First-principles data

## Ni3Sb in Pmmn
PBEsol with the coupling to phonons results
linear specific heat coefficient: 8.32 mJ/(mol K²)